First-principles data

HSE predicts that the (010) surface of CN (space group Pnnm) (10.6 Å film) (remark: doubtful) has a WF of 4.3 eV. r²SCAN gives the Fe$_5$Pt$_4$Pd (110) surface (space group P4/mmm, tetragonal) (7.6 Å film) a WF of 4.8 eV. GAM gives the TiVSi$_4$ (001) surface (space group C2/m, monoclinic) (21.2 Å film) a WF of 4.2 eV. r²SCAN predicts that the (001) surface of Co3PdNi (space group Cmcm) (8.1 Å film) has a WF of 4.8 eV. r2SCAN+SOC gives the YTaGe (100) surface (space group P4/nmm, tetragonal) (6.0 Å film) a WF of 3.8 eV. r2SCAN+rVV10 gives an isolated sheet of SiTe (space group R-3m, rhombohedral) (3 layers) (remark: doubtful) a WF of 3.9 eV. r2SCAN+rVV10 predicts that the Y$_2$NiGe (010) surface (space group P2$_1$/m, monoclinic) (8.2 Å film) has a WF of 3.3 eV. LDA gives the (10-10) surface of Sc2GeSe (space group R-3m) (6.6 Å film) a WF of 4.0 eV. LDA gives the Sc$_4$Au$_3$Ge (10-10) surface (space group R-3m, rhombohedral) (4.1 Å film) a WF of 3.3 eV. HSE gives the Zr$_2$Ag$_3$ (100) surface (space group P4/nmm, tetragonal) (7.0 Å film) a WF of 3.6 eV. BLYP gives the Ag$_3$Al (11-20) surface (space group P-6m2, hexagonal) (8.7 Å film) (remark: doubtful) a WF of 4.0 eV. GGA-PBEsol predicts that the (110) surface of La3Ag4Sn2Ge2 (space group C2/m) (6.5 Å film) has a WF of 3.3 eV.